Compound & Symmetry & Method & Result \\
\hline
trigonal europium aluminum silicide EuAl$_2$Si$_2$ & P$\bar{3}$m1, No. 164 & r2SCAN & formation energy -0.4 eV per atom \\
orthorhombic Sc$_4$P$_3$Se & Cmmm, No. 65 & r2SCAN & permittivity at 633 nm (ε1) 8.5; permittivity at 633 nm (ε2) 8.4 \\
monoclinic Au-Zn-Ga compound Au$_3$Zn$_2$Ga$_2$ & C2/m, No. 12 & r2SCAN & electrons per atom (filled shells, Au 5d) 9.7; band centre from the Fermi level (filled shells, Au 5d) -5.42 eV; electrons per atom (filled shells, Zn 3d) 10; band centre from the Fermi level (filled shells, Zn 3d) -7.91 eV; electrons per atom (filled shells, Ga 4s) 1.4; band centre from the Fermi level (filled shells, Ga 4s) -6.66 eV \\
monoclinic C$_7$H$_8$FNO$_2$S & P2$_1$/c, No. 14 & r2SCAN+rVV10 shifted to the HSE06 gap & refractive index at 589 nm (at 39° from c) 1.63; refractive index at 589 nm (along b) 1.71; refractive index at 589 nm (at 49° from a) 1.85 \\